Computed values

[B2GP-PLYP-D3(BJ)//ωB97X-D3(BJ)] gas-phase dissociative ionization e⁻ + TaMe2 → TaMe⁺ + CH3 + 2 e⁻ (remark: not checked against measurements; spin-contaminated): 0 K thermochemical limit for the reaction = 9.90 eV
[r²SCAN-D4//ωB97X-D3(BJ)] the gas-phase dissociative ionization e⁻ + PCl2(NHtBu) → PCl2⁺ + NHtBu + 2 e⁻ (remark: not checked against measurements): 0 K thermochemical limit for the reaction = 11.72 eV
[PBE0-D3(BJ)//ωB97X-D3(BJ)] electron-induced cleavage of a free Co(SiH₃)(CO)₂ molecule into neutral Co(CO)₂, the SiH₃⁺ fragment ion and 2 outgoing electrons (remark: not checked against measurements; the double hybrid and the other functionals disagree; a ground state's spin is unsure): 0 K thermochemical limit for the reaction = 10.14 eV
[PBE0-D3(BJ)//ωB97X-D3(BJ)] gas-phase dissociative ionization e⁻ + InH3(PMe3) → InH3 + PMe3⁺ + 2 e⁻ (remark: not checked against measurements): 0 K thermochemical limit for the reaction = 8.52 eV
[B2GP-PLYP-D3(BJ)//ωB97X-D3(BJ)] gas-phase dissociative electron attachment e⁻ + Ni(dmamp) → Ni + dmamp⁻, dmamp: 1-dimethylamino-2-methyl-2-propoxo (remark: not checked against measurements; the double hybrid and the other functionals disagree; spin-contaminated; an electronic state is unsure): 0 K thermochemical limit for the reaction = 0.76 eV
[ωB97M-V//ωB97X-D3(BJ)] Br⁺ fragment ion production via e⁻ + SiHBr → SiH + Br⁺ + 2e⁻ in the gas phase (remark: not checked against measurements): 0 K thermochemical limit for the reaction = 15.46 eV
[ωB97M-V//ωB97X-D3(BJ)] gas-phase dissociative ionization e⁻ + 4-NCC6H4NH2 → C6H6N (SMILES Nc1cc[c]cc1) + CN⁺ + 2 e⁻, parent molecule: 4-aminobenzonitrile: 0 K thermochemical limit for the reaction = 20.04 eV
[B2GP-PLYP-D3(BJ)//ωB97X-D3(BJ)] gas-phase ion-pair formation e⁻ + NiCl2(OMe2) → NiCl(OMe2)⁺ + Cl⁻ + e⁻ (remark: not checked against measurements): 0 K thermochemical limit for the reaction = 7.42 eV
[ωB97M-V//ωB97X-D3(BJ)] gas-phase ion-pair formation e⁻ + InCp → In⁺ + Cp⁻ + e⁻ (remark: not checked against measurements): 0 K thermochemical limit for the reaction = 7.14 eV
[r²SCAN-D4//ωB97X-D3(BJ)] the gas-phase dissociative ionization e⁻ + Ir(hfac)(C2H4) → Ir(C2H4) + hfac⁺ (rearranged) + 2 e⁻, hfac: hexafluoroacetylacetonato (remark: not checked against measurements): 0 K thermochemical limit for the reaction = 14.19 eV
[ωB97M-V//ωB97X-D3(BJ)] gas-phase ion-pair formation e⁻ + acac → CH3C(O)CHCO⁻ + CH3⁺ + e⁻, parent molecule: the neutral radical of the acetylacetonato ligand (remark: not checked against measurements): 0 K thermochemical limit for the reaction = 10.28 eV
[ωB97M-V//ωB97X-D3(BJ)] the gas-phase dissociative ionization e⁻ + RuCp(SiH3)(CO)2 → RuCp(SiH3)(CO) + CO⁺ + 2 e⁻ (remark: not checked against measurements): 0 K thermochemical limit for the reaction = 16.02 eV
[PBE0-D3(BJ)//ωB97X-D3(BJ)] the gas-phase dissociative ionization e⁻ + IrCp(CO)(NH3) → IrCp(NH3)⁺ + CO + 2 e⁻ (remark: not checked against measurements): 0 K thermochemical limit for the reaction = 8.67 eV
[ωB97M-V//ωB97X-D3(BJ)] gas-phase ion-pair formation e⁻ + SnMe3F → SnMe2F⁺ + CH3⁻ + e⁻ (remark: not checked against measurements): 0 K thermochemical limit for the reaction = 9.99 eV
[r²SCAN-D4//ωB97X-D3(BJ)] gas-phase dissociative electron attachment e⁻ + Hf(NMe2) → Hf + NMe2⁻ (remark: not checked against measurements; an atom's spin-orbit lowering may be too small): 0 K thermochemical limit for the reaction = 3.44 eV
[B2GP-PLYP-D3(BJ)//ωB97X-D3(BJ)] dissociative electron capture by gaseous CHF₂CH₂ to give C₂H₃F + F⁻, parent molecule: 2,2-difluoroethyl radical (remark: not checked against measurements): 0 K thermochemical limit for the reaction = -1.11 eV
[PBE0-D3(BJ)//ωB97X-D3(BJ)] the gas-phase dissociative ionization e⁻ + AsH2(SiMe3) → AsH2⁺ + SiMe3 + 2 e⁻ (remark: not checked against measurements): 0 K thermochemical limit for the reaction = 12.40 eV
[B2GP-PLYP-D3(BJ)//ωB97X-D3(BJ)] the gas-phase ion-pair formation e⁻ + AlBr3(C2H4) → AlBr2(C2H4)⁺ + Br⁻ + e⁻ (remark: not checked against measurements): 0 K thermochemical limit for the reaction = 7.46 eV
[B2GP-PLYP-D3(BJ)//ωB97X-D3(BJ)] dissociative electron capture by gaseous AlH₂(SH) to give AlH(SH) + H⁻ (remark: not checked against measurements): 0 K thermochemical limit for the reaction = 2.96 eV
[B2GP-PLYP-D3(BJ)//ωB97X-D3(BJ)] gas-phase dissociative electron attachment e⁻ + IrCp(thf) → IrCp⁻ + THF, thf: tetrahydrofuran (remark: not checked against measurements; a ground state's spin is unsure): 0 K thermochemical limit for the reaction = 0.18 eV
[CCSD(T)//ωB97X-D3(BJ)] the gas-phase dissociative ionization e⁻ + GaEtCl2 → GaCl2 + C2H5⁺ + 2 e⁻ (remark: not checked against measurements): 0 K thermochemical limit for the reaction = 11.20 eV
[r²SCAN-D4//ωB97X-D3(BJ)] dissociative electron attachment to gas-phase PbOCl yielding PbO⁻ + Cl (remark: not checked against measurements): 0 K thermochemical limit for the reaction = 1.20 eV
[B2GP-PLYP-D3(BJ)//ωB97X-D3(BJ)] polar dissociation of an isolated C₂F₅I molecule to CF₂I⁺ and CF₃⁻ by electron impact, parent molecule: pentafluoroiodoethane (remark: not checked against measurements): 0 K thermochemical limit for the reaction = 10.16 eV
[PBE0-D3(BJ)//ωB97X-D3(BJ)] gas-phase dissociative ionization e⁻ + SiCl(NMe2)2 → Si(NMe2)2⁺ + Cl + 2 e⁻ (remark: not checked against measurements): 0 K thermochemical limit for the reaction = 10.39 eV